## elpasolite Cs2NaScBr6 (Fm-3m)
r²SCAN+rVV10 results
energy of formation: -2.0 eV per atom

## KSnSiH (P3m1)
DFT (r2SCAN) results
energy of formation: -0.2 eV per atom

## OsBe (Pm-3m)
DFT (r2SCAN) results
volume: 11 Å³ per atom

## TiO2 (Pmmn)
r²SCAN, of the electrons alone, at long wavelengths results
birefringence: 0.711
refractive index: 2.350
experimental value: TiO2 (anatase, I41/amd): refractive index 2.554 (at 589 nm); TiO2 (rutile, P42/mnm): size of the birefringence 0.29 (at 589 nm, uniaxial positive)

## Al1 As4 Rb2 Sc1 (P42/m)
r²SCAN+rVV10 results
density: 3.87 g/cm³
energy above competing phases: 202 meV/atom
cohesive energy: 3.40 eV/atom

## Na2 O1 (Fm-3m)
DFT (r2SCAN) results
density: 2.48 g/cm³
energy above competing phases: -383 meV/atom
cohesive energy: 3.02 eV/atom
experimental value: density 2.395 g/cm³, cohesive energy 879.04 kJ/mol (atomization enthalpy from thermochemical formation enthalpies)

## O4 Sb1 V1 (C2/c)
hybrid DFT (HSE06) results
calculated least direct gap: 3.23 eV

## Cs1 P1 Sn1 (P63mc)
r²SCAN with independent particles and HSE06's gap results
spread of the onset of absorption between polarisations: 0.84 eV